Computed values

- TlCu4S3 (P4/mmm), (102) surface, ending in Cu over Cu and S: DFT (r2SCAN) tensile surface stress averaged over directions 0.1 N/m
- trigonal Mg$_{2}$Na$_{14}$Te$_{9}$ (No. 147), Pr substitutional on Na (Pr$_{Na}$), site 6g at 0.02 0.35 0.09: r²SCAN+rVV10 with HSE06 band edges (remark: further charges may be stable) zero phonon line (hole capture at charge +1) 2.08 eV, relaxation energy (hole capture at charge +1) 0.48 eV, mean phonon energy (hole capture at charge +1) 19 meV, lower bound on the Huang Rhys factor (hole capture at charge +1) 25.7, classical barrier to nonradiative capture (hole capture at charge +1) 1.35 eV, emission peak if radiative (hole capture at charge +1) 1.61 eV
- Mg3ZnTe4 (P-43m), interstitial Mg, in the growth that favours it most: r²SCAN+rVV10 with HSE06 band edges formation energy with Fermi level at valence band top (charge +2) -1.23 eV, formation energy with Fermi level at valence band top (charge 0) 3.48 eV
- Gd2Cu2Cd (P4/mbm), (110) surface, ending in half a plane of Cd over Gd: DFT (r2SCAN) moment within spheres of topmost atoms (Gd) 7.23 μB